DFT results

With GGA-PBEsol, we obtain for Y-site Lu (Lu_Y) (next to 1 Pt, 2 S and 3 Se) in Y4PtSe2S (P2/m, #10) (1 in 16) a density of states within about 0.4 eV of the Fermi level of 0.531 states/eV per atom.

With HSE06, we obtain for Se-site Te (Te_Se) in AgCu8Se6 (R-3, #148) (1 in 12) a density of states within about 0.4 eV of the Fermi level of 0.398 states/eV per atom.

Calculations on a neutral Cu-on-Hf antisite defect (Cu_Hf) in HfCuAl5 (P4/mmm, #123) (28-atom cell) with r2SCAN+SOC yield a density of states within about 0.4 eV of the Fermi level of 0.351 states/eV per atom.

With HISS, we obtain for the neutral P self-interstitial (P_i) in α-WP2 (36-atom cell) a density of states within about 0.4 eV of the Fermi level of 0.205 states/eV per atom.

Calculations on Ba2Au3InGa4 (P-4m2, #115) with BEEF-vdW yield a density of states within about 0.4 eV of the Fermi level of 0.518 states/eV per atom.

With HSE06, we obtain for Li substituting for Pd in PdAl2 (Fm-3m) (1 in 8) a density of states within about 0.4 eV of the Fermi level of 0.338 states/eV per atom.

Calculations on Mo3ZrS6Te2 (Imm2) with HSE06+D3(BJ) yield a density of states within about 0.4 eV of the Fermi level of 0.289 states/eV per atom.

Calculations on Sn-site In (In_Sn) in ZrIrSn (P-62c, #190) (1 in 12) with r2SCAN+SOC yield a density of states within about 0.4 eV of the Fermi level of 0.342 states/eV per atom.

With r²SCAN, we obtain for the neutral Sr self-interstitial (Sr_i) in Sr2YRh4Sb3 (P-4m2, #115) (30-atom cell) (remark: doubtful: the average over energy may be far from the value at the Fermi level itself, and can even change the other way) a density of states within about 0.4 eV of the Fermi level of 0.545 states/eV per atom.

Calculations on Ca-site Sc (Sc_Ca) in CaIrFeGe2 (I-4m2, #119) (1 in 5) with GGA-PBEsol (remark: doubtful) yield a density of states within about 0.4 eV of the Fermi level of 0.711 states/eV per atom, a spin polarisation near the Fermi level of -11.62 %, a net spin moment of the cell of 0.487 μB and a largest spin moment on one atom of 1.716 μB.

Calculations on Ba2Au (Fd-3m) with r2SCAN+SOC yield a density of states within about 0.4 eV of the Fermi level of 0.916 states/eV per atom.

Calculations on a neutral Ga-on-Zn antisite in Ca2LaZn2Ga2 (R-3m) (28-atom cell) with r2SCAN+SOC yield a density of states within about 0.4 eV of the Fermi level of 0.486 states/eV per atom.